1. TaCoRh (P63/mmc): DFT (r2SCAN) resistivity times mean free path along worst axis 25.8 ×10⁻¹⁶ Ω m²
2. Ba4Pt9In13 (P-6m2): DFT (r2SCAN) resistivity times mean free path along worst axis 58.4 ×10⁻¹⁶ Ω m²
3. EuRuTeO6 (P-31c): DFT (r2SCAN) resistivity times mean free path along worst axis 109 ×10⁻¹⁶ Ω m², spin polarisation of current 100 %
4. SrTaIr2Al (I-4m2): DFT (r2SCAN) resistivity times mean free path along worst axis 18.1 ×10⁻¹⁶ Ω m²
5. ScFe4Ga8 (I4/mmm): DFT (r2SCAN) resistivity times mean free path along worst axis 22.3 ×10⁻¹⁶ Ω m², spin polarisation of current 25 %
6. Ca4Au3Si (Pmm2): DFT (r2SCAN) resistivity times mean free path along worst axis 37.7 ×10⁻¹⁶ Ω m²
7. MoFeRh6 (P4/mmm): DFT (r2SCAN) resistivity times mean free path along worst axis 16.7 ×10⁻¹⁶ Ω m²
8. CaYMg2 (P4/mmm): DFT (r2SCAN) resistivity times mean free path along worst axis 19.1 ×10⁻¹⁶ Ω m², spin polarisation of current -13 %